Calculated properties

- monoclinic (P21/c) ZrO2 with Al on 12.5% of the cation sites and Nb on 12.5% of the cation sites, stress-free, one quasi-random Zr24Al4Nb4O64 cell: DFT-LDA ⟨ε^S⟩, static relative permittivity 20.5, smallest principal static relative permittivity, strain-clamped 16.9, second-largest principal static permittivity at constant strain 21.5, greatest principal value of the static relative permittivity tensor at zero strain change 23.2
- gas-phase electron-impact dissociative ionization e + SnH3(SH) → SnH2(SH)⁺ + H + 2e: CCSD(T)//ωB97X-D3(BJ) (remark: not checked against measurements) thermochemical threshold at 0 K 10.41 eV
- amorphous SiCN:H with a hydrogen content of 39 at.% (simulation cell Si36N22C28H54), reaction Si-H + HF → Si-F + H2 of one molecule with one Si-H bond, at one 1.49 Å bond picked for a low transition state, with the attacked Si bonded to 1 H, 2 N and 1 C, and the leaving H to 1 Si: PBE0-D3(BJ) on r²SCAN+rVV10 geometries (remark: the glass is a bond-switching model) computed Γ-point band gap of the cell before the molecule is introduced 5.49 eV, computed zone-centre energy gap of the cell before the neighbouring molecule reacts 5.58 eV, computed zone-centre energy gap of the cell at the product geometry 5.59 eV
- reaction Ru(PhEt)(chd)* → Ru(chd)* + PhEt* on Ru(0001), PhEt: ethylbenzene, chd: 1,3-cyclohexadiene: RPBE//rev-vdW-DF2 (remark: this method puts whole depositions too far uphill) ΔE of reaction with adsorbates at infinite separation -2.08 eV
- single Re adatom on a free-standing pristine 1H-MoS2 monolayer: r²SCAN+rVV10 (remark: not checked against measurements; the top is a crossing of two electronic states; assumes that the spin changes freely; a lower state that displaces an atom of the sheet isn't counted) energy barrier for passing through the monolayer from its lowest-energy site 2.50 eV
- EtI adsorbed on bare TiN(100), coverage 0.86 per nm², intact: vdW-DF2 shortest adsorbate–surface I–Ti distance 3.26 angstrom
- non-crystalline Al2O3 with 7.2 surface OH groups per square nanometer, inhibitor layer of benzotriazole (bound by benzotriazole + OH* → C6H4N3* + H2O), 1.11 nm² cell: ωB97M-V//r²SCAN+rVV10 (remark: r2SCAN+rVV10 missed its lab check on layers' densities and losses; one patch of a glass that a learned potential made; the slab has a lower form) coverage-dependent reaction energy per added molecule (0 to 0.9 molecules per nm²) -0.70 eV, coverage-dependent reaction energy per added molecule (0.9 to 1.8 molecules per nm²) -0.43 eV, coverage-dependent reaction energy per added molecule (1.8 to 2.7 molecules per nm²) -0.74 eV, coverage-dependent reaction energy per added molecule (2.7 to 3.6 molecules per nm²) -0.28 eV, coverage-dependent reaction energy per added molecule (3.6 to 4.5 molecules per nm²) 0.62 eV
- O-site F dopant in amorphous InGaZnO (In/Ga/Zn = 1/3/2), at an O site originally bonded to Ga at 1.85 Å, In at 2.06 Å, In at 2.12 Å, Zn at 2.47 Å, Fermi level at the conduction band minimum, against ½F2 and ½O2: HSE06 (relaxed in HSE06) (remark: a learned potential made the glass; not checked against measurements; one site in one model) energy of formation for charge state +1 -0.15 eV